| compound | symmetry | case | theory | static relative permittivity | observed |
|---|---|---|---|---|---|
| 4H-SiC | P63mc | at 15 GPa | DFT-PBE | 10.2 | SiC (4H, P63mc) at ambient pressure: static permittivity = 9.66 (300 K) |